Calculated properties

Formula; Symmetry; Case; Theory; Remark; Result
loss of one N atom from adsorbed CH₃N to the Co/Si-terminated CoSi(100) surface, leaving CH₃* and N*; -; -; optB88-vdW//rev-vdW-DF2; the same calculation in rev-vdW-DF2 missed its lab check; activation barrier from the adsorbed reactant 1.60 eV
InGaZnO₄ (amorphous, bare surface); -; "N atom (in C6H15InN; bonded to 3 C and In) of reacted (3-dimethylaminopropyl)dimethylindium (split into C6H15InN (on O) and CH3 (on In)), surface coverage 0.86 nm⁻²"; PBEsol ΔSCF on r²SCAN+rVV10 geometries; "its lab check passed, but had no case like this; one small patch, and a learned potential made the glass; other products may be lower"; core-level N 1s binding energy (from the vacuum level of the adsorbate-free surface, calibrated to one measured line) 405.81 eV
hydroxylated α-cristobalite SiO₂(101) with 4.9 single silanols per nm²; -; etch step (*O)3SiF + FNO(g) → (*O)2SiF2 + *ONO (FNO breaking the Si-O back bond), 1.63 nm² supercell; r²SCAN+rVV10; -; "zero-point correction to the activation barrier (from the adsorbed state) 0.01 eV; zero-point correction to the transition-state energy (relative to the separated reactants) 0.04 eV; zero-point correction to the adsorption energy before reaction 0.03 eV; zero-point correction to the reaction energy (from the separated reactants to the product) 0.04 eV"
O vacancy with 2 N in place of 2 O beside it near the interface of amorphous Al₂O₃ on amorphous InGaZn₄O₇; -; at a depth of 0.2 Å in amorphous Al₂O₃ from interface 1; HSE06; "one site in one model; this method missed its lab check"; isotropic N-14 hyperfine coupling of the atom with the most spin (charge state +3) 34.1 MHz
2H-tungsten diselenide; -; N_Se–Hᵢ, 2H polytype, at the measured lattice, charge 0, C3v symmetry, atom: the defect's H, with 1 N as neighbours; r2SCAN; -; "on-site force constant (stiffest axis, with all other atoms held) 41.4 eV/Å²; on-site force constant (middle axis, with all other atoms held) 2.87 eV/Å²; on-site force constant (softest axis, with all other atoms held) 2.83 eV/Å²; harmonic zero-point energy with H less that with D 90 meV"
monoclinic HfO2; P21/c; Mg on Hf's site, charge -2, no free-carrier scattering, 1e20 defects/cm³; r²SCAN + T-matrix and Boltzmann transport; "this method missed its lab check on dopants that give free carriers; the defect's scattering is probably a little low; the host's anharmonic force constants fit less well than usual"; "mean phonon-defect scattering rate from the force-constant change alone (1.5 THz) 8.2 ns⁻¹; mean phonon-defect scattering rate from the force-constant change alone (2 THz) 76 ns⁻¹; mean phonon-defect scattering rate from the force-constant change alone (3 THz) 83 ns⁻¹; mean phonon-defect scattering rate from the force-constant change alone (4 THz) 62 ns⁻¹; mean phonon-defect scattering rate from the force-constant change alone (6 THz) 79 ns⁻¹; mean phonon-defect scattering rate from the force-constant change alone (8 THz) 73 ns⁻¹"
amorphous multicomponent oxide with In, Ga and Zn cations in a mole ratio of 2:1:1; -; "O atom (of a hydroxyl; neighbours Zn at 2.01 Å (which has 4 O), In at 2.29 Å (6 O), In at 2.40 Å (5 O); H at 0.993 Å; 0.99 Å from the defect) at interstitial H (charge +1; as a hydroxyl; nearest metals Zn at 2.3 Å, Zn at 2.3 Å, In at 2.6 Å, Ga at 2.8 Å and In at 3.0 Å), broadening of 1 eV, energy axis shifted so the ZnO peak matches experiment"; LAK with a full core hole on r²SCAN geometries; "such values missed their lab check; a learned potential made the glass"; "onset of the O K-edge absorption (where the cross-section reaches 0.25 Mb) 533.45 eV; centroid of the O K-edge absorption (over 528 to 548 eV) 538.98 eV; peak energy of the O K-edge absorption (1st of 2 peaks) 535.4 eV; peak energy of the O K-edge absorption (2nd of 2 peaks) 539.3 eV"
Si2N2O; Cmc21; P on Si's site, charge +1, C1 symmetry, atom: the defect's P, with 1 O and 3 N as neighbours; PBEsol at r²SCAN's lattice; -; single-atom (Einstein) wavenumber (stiffest axis, with all other atoms held) 672 cm-1
gaseous MnMe; -; name: methylmanganese; r²SCAN-D4//ωB97X-D3(BJ); not checked against measurements; anion vertical detachment energy 0.74 eV
amorphous TiO2 with 4.1 OH per nm²; -; "reaction [C4H9S]* + Ru(EtCp)2 → EtCp* + [C4H9S]Ru(EtCp) (Ru(EtCp)2 = bis(ethylcyclopentadienyl)ruthenium) at a full inhibitor layer of butanethiol (bound by BuSH + OH* → C4H9S* + H2O; 2.7 per nm²), 1.46 nm² cell"; rev-vdW-DF2//r²SCAN+rVV10; "not checked against measurements; one patch of a glass that a learned potential made; the separated products may be too high"; reaction energy (from the separated reactants to the separated products) 1.60 eV
bare TiN(100); -; "reaction [C4H9S]* + SiH2I2 → I* + [C4H9S]SiH2I* at a full inhibitor layer of butanethiol (bound by BuSH → C4H9S* + ½ H2; 5.6 per nm²), less one molecule per cell,, 1.78 nm² cell"; rev-vdW-DF2//r²SCAN+rVV10; "not checked against measurements; other bonds change too; the reference layer relaxed to a lower form"; "transition-state energy (relative to the separated reactants) 0.99 eV; activation barrier (from the adsorbed state) 1.36 eV; reaction energy (from the separated reactants to the adsorbed products) 0.37 eV"
perovskite SrTiO3 with 4 Ba for Sr in 8 formula units; -; one quasi-random cell, (110) film at +2% biaxial strain, space group Cc, pseudocubic axes a ≤ b; PBEsol on r²SCAN+rVV10 geometries; "this method missed its lab check; for one orientation of the dopants"; "optical permittivity along a 5.90; optical permittivity along b 5.90; optical permittivity along c 5.62"
the reaction Al(N(CH3)2)Cl* → AlCl* + N(CH3)2* on Al/Co-terminated CoAl(110); -; -; optB88-vdW//rev-vdW-DF2; the same calculation in rev-vdW-DF2 missed its lab check; activation barrier from the adsorbed reactant 0.63 eV
β-silicon nitride; -; Hf_Si–P_Si, defect charge -1, near-Cs geometry, strictly C1; HSE06 at r²SCAN's lattice; the structure may be metastable in r2SCAN; bond length P-N (the shortest at the defect) 1.621 Å
gas-phase ligand exchange Pt(MeCp)(CH3)3 + AlH3 → PtH(MeCp)(CH3)2 + AlH2(CH3); -; -; ωB97M-V//ωB97X-D3(BJ); not checked against measurements; transition-state enthalpy at 298 K (relative to the separated reactants, singlet path, step 1 of 2) 32.5 kJ/mol
interstitial B at the (211) twin boundary in θ-CuAl2; -; 2.71 solutes per nm² of boundary; PBEsol + Landauer transport; "the same calculation in r2SCAN missed its lab check on pure metals' clean boundaries; may include another fault beside the boundary; the solute changed the boundary's structure; may not be converged"; "specific resistance added to the clean boundary's 0.186 fΩ m²; specific resistance 1.05 fΩ m²; mean electron reflection probability 51.0 %; Landauer conductance per area 0.4843 ×10¹⁵ S/m²"
hydroxylated α-Al₂O₃(0001) surface with 15.3 bridging OH groups per nm²; -; "surface Al atom (bonded to 5 O, and to S of the adsorbate; 0.8 Å below the adsorbate-free surface's top heavy atom) beside the adsorbed product of the step OH* + EtSH → SEt* + H2O, surface coverage 0.73 nm⁻²"; r²SCAN ΔSCF on r²SCAN+rVV10 geometries; "its lab check passed, but had no case like this; the product may have lower forms"; "core-level Al 2p3/2 binding-energy shift (relative to the substrate's own line) 0.19 eV; initial-state part of the Al 2p3/2 shift (relative to the substrate's own line) 0.29 eV; final-state (screening) part of the Al 2p3/2 shift (relative to the substrate's own line) -0.10 eV"
AlHI₂_ads on copper (111); -; -; r²SCAN+rVV10//rev-vdW-DF2; the same calculation in rev-vdW-DF2 missed its lab check on binding energies; "harmonic free energy of adsorption at 10 Pa (200 °C) -1.45 eV; harmonic free energy of adsorption at 10 Pa (300 °C) -1.20 eV; harmonic free energy of adsorption at 10 Pa (400 °C) -0.94 eV"
amorphous SiOₓ with x = 1.5 (modelled as Si44O66); -; reaction Si-Si + H2O → Si-OH + H-Si of one molecule with one Si-Si bond, at one 2.31 Å bond picked as typical, with the attacked Si bonded to 1 O and 3 Si, and the leaving Si to 3 O and 1 Si at angles of 105°, 111° and 116° to the bond; rev-vdW-DF2 on r²SCAN+rVV10 geometries; "barely checked against measurements; the glass is a bond-switching model; other bonds change too; probably about 0.2 eV too low, to judge by coupled cluster on molecules"; "transition-state energy (relative to the free gas and the empty glass) 1.82 eV; activation barrier (from the molecule's lowest state beside the bond) 2.35 eV"
reaction RuO(dmbd)* → RuO* + dmbd* on Ru(0001); -; dmbd: 2,3-dimethylbutadiene; harmonic transition-state theory on optB88-vdW//rev-vdW-DF2; "the same calculation in rev-vdW-DF2 missed its lab check on barriers; the barrier may be too low, as DFT didn't follow the whole path; DFT didn't follow the whole path; an earlier saddle may be higher"; "log10 of the forward rate constant in s⁻¹ (200 °C) 2.4; log10 of the forward rate constant in s⁻¹ (300 °C) 3.9; log10 of the forward rate constant in s⁻¹ (400 °C) 5.1; log10 of the backward rate constant in s⁻¹ (300 °C, per site at unit coverages) 3.9"
*CH₃C(O)CHCCHC + *O → *CH₂C(O)CHCCHC + *OH on Ir(111); -; -; rev-vdW-DF2; the barrier may be too low, as DFT didn't follow the whole path; "C-H distance in the transition state (breaking bond) 1.59 Å; H-O distance in the transition state (forming bond) 1.11 Å; magnitude of the transition state's imaginary frequency (rigid slab) 385 cm-1; net Bader charge on the adsorbate in the transition state -1.46 e; zero-point correction to the forward barrier -0.13 eV"
dipolar dissociation (DD) channel e⁻ + CFClBrI → I⁻ + [CFClBr]⁺ + e⁻ (gas phase); -; -; CCSD(T)//ωB97X-D3(BJ); not checked against measurements; thermochemical threshold energy at 0 K 7.01 eV
Si; Fd-3m; interstitial Al at the Frank partial of interstitial type, Burgers vector 1/3⟨111⟩, line along ⟨110⟩, fault plane (111), core structure: 5/7 ring, with every atom fourfold, one defect per 15.4 Å of line; r2SCAN; this method missed its lab check; "binding energy to the dislocation (positive if they attract, Fermi level 0.16 eV above the valence band) 1.32 eV; binding energy to the dislocation (positive if they attract, Fermi level 0.42 eV above the valence band) 1.58 eV"
gas-phase dissociation Zr(NH2)(NMe2)2 → Zr(NMe2)2 + NH2; -; -; PBE0-D3(BJ)//ωB97X-D3(BJ); "not checked against measurements; a ground state's spin is unsure"; bond dissociation energy at 0 K 4.38 eV